Task: estimate the r2SCAN+rVV10 result for the La<sub>8</sub>IrSe<sub>4</sub>S<sub>3</sub> (01-12) surface [R-3m, rhombohedral] (La<sub>4</sub>Se<sub>2</sub>S<sub>2</sub>-terminated, with La<sub>4</sub>IrSe<sub>2</sub>S beneath and, on the other side, La<sub>4</sub>IrSe<sub>2</sub>S-terminated, with La<sub>4</sub>Se<sub>2</sub>S<sub>2</sub> beneath).
Answer: mean specific surface energy 0.80 J/m^2 and mean tensile surface stress τ (in-plane average) 1.2 N/m

Task: estimate the r2SCAN+rVV10 result for the C<sub>4</sub>H<sub>12</sub>CaO<sub>10</sub> (010) surface [P-1, triclinic] (H-terminated, with H and H beneath).
Answer: surface formation energy 0.28 J/m^2

Task: estimate the r2SCAN meta-GGA result for the (001) surface of AgInP2O7 [P21/c] (ending in half a plane of In over Ag, O, 2 O, 2 O, O, O, P, P, P, P, O, O, 2 O, 2 O, O, Ag, 2 In and Ag, from the bulk band edges).
Answer: electron affinity 4.61 eV

Q: What does r2SCAN with HSE06 band edges give for Al substituting for Be (Al<sub>Be</sub>) in Cd<sub>3</sub>BeS<sub>4</sub> [I-42m, tetragonal] (under the most favorable growth conditions for the defect)?
A: The defect formation enthalpy with the Fermi energy at midgap is -0.82 eV.

Task: estimate the HSE06 hybrid DFT result for Al on Hf's site next to La on Hf's site in HfZrO4 [Pc] (an ordered alloy) (remark: the host may rearrange around Al_Hf–La_Hf(+2); the host may rearrange around Al_Hf–La_Hf(+1)).
Answer: transition level ε(+2/+1) measured from the VBM 0.41 eV and transition level ε(+2/+1) measured down from the CBM 5.17 eV

Task: estimate the r2SCAN meta-GGA result for ordered Ta<sub>0.2</sub>Nb<sub>0.8</sub>C [Immm, orthorhombic].
Answer: Fermi-level DOS including spin-orbit effects 0.35 per eV per atom and cohesive energy with SOC 7.75 eV atom⁻¹

Q: What does r2SCAN meta-GGA give for PdO<sub>2</sub> [P4<sub>2</sub>/mnm, tetragonal]?
A: The net magnetization is 0.05 Bohr magnetons per atom.

Q: What does HSE06 hybrid DFT give for the tetragonal Na<sub>3</sub>PS<sub>4</sub> (100) surface [P-42<sub>1</sub>c, tetragonal] (S-terminated, with S and Na<sub>3</sub>P beneath, from the bulk band edges)?
A: The electron affinity is 3.03 eV.